| Crystal | Case | Functional | Smallest sulfur–oxygen internuclear separation (central atom to ligand) [Å] | Longest S–O distance from the central atom to a ligand [Å] | θ(O–S–O) [degrees] |
|---|---|---|---|---|---|
| gaseous S(OH)(OEt) | name: ethoxo(hydroxo)sulfur | ωB97X-D3(BJ) | 1.623 | 1.643 | 103 |